Calculated properties

Task: estimate the DFT (r2SCAN) result for ScPt2Sn [Fm-3m, no. 225].
Answer: energy of formation -0.93 eV/atom